Computed values

the Σ13 (001) twist grain boundary in fcc Cu / DFT-r2SCAN / shortest Cu-Cu distance 2.33 Å